SrCO3 (R3m, rhombohedral); DFT (LDA) (remark: doubtful: it includes the strain energy of another functional's geometry); formation energy -2.54 eV/atom; vs observed: SrCO3 (Pnma): formation enthalpy = -1220.1 kJ/mol, or -2.5291 eV/atom (298 K)
β-K2SO4-type Ba2SiO4; DFT-HSE06; formation energy -3.09 eV/atom; vs observed: formation enthalpy = -2287.8 kJ/mol (298 K)
Tl2ZnF4 (I4/mmm, tetragonal); DFT (LDA); formation energy -2.10 eV/atom
ordered CsPbBr0.5Cl2.5 (Cm, monoclinic); DFT-HSE06; formation energy -1.59 eV/atom
BeGePAs (I212121, orthorhombic); DFT-r2SCAN; formation energy -0.29 eV/atom
CuGaSe2 (P63/mmc); DFT-PBEsol; formation energy -0.19 eV/atom; vs observed: CuGaSe2 (I-42d): formation enthalpy = -316.6 kJ/mol
GaPTe2 (R-3m); AM05; formation energy 0.03 eV/atom
Mg3YZn4 (P4/mmm, tetragonal); DFT-r2SCAN; formation energy -0.19 eV/atom
MnCoNi4 (Pmm2, orthorhombic); DFT-PBEsol; formation energy 0.01 eV/atom
MgLa2Al7 (P-4m2, tetragonal); DFT (LDA); formation energy -0.33 eV/atom
Ba4SrAu2S7O (Cm); DFT-PBEsol; formation energy -1.49 eV/atom
HfZrNi4Cu6 (Immm); DFT-r2SCAN; formation energy -0.17 eV/atom
Ir3WO8 (Immm, orthorhombic); DFT-HSE06; formation energy -1.12 eV/atom
LiTaO2 (P63/mmc); DFT-r2SCAN; formation energy -2.62 eV/atom
Ga5Al3N7P (P3m1, trigonal); DFT (LDA) (remark: doubtful: it includes the strain energy of another functional's geometry); formation energy -0.93 eV/atom
Sr2PdAl2Ga (P-6m2); BLYP; formation energy -0.69 eV/atom